First-principles data

Task: estimate the r²SCAN result for the β-Ga2O3(100)–ZrN interface.
Answer: energy per unit interface area -0.97 J m⁻²